Q: What does ωB97M-V//r2SCAN+rVV10 give for tetrakis(dimethylamido)hafnium adsorbed on a full inhibitor layer of HCOOH (bound by HCOOH + OH* → CHO2* + H2O; 4.1 per nm²) on amorphous SiO₂ with 4.1 OH per 100 Å² of surface (in-plane cell area 1.45 nm²) (remark: not checked against measurements; one patch of a glass that a learned potential made; the slab has a lower form)?
A: The adsorption energy of the intact molecule, negative when bound is -1.00 eV.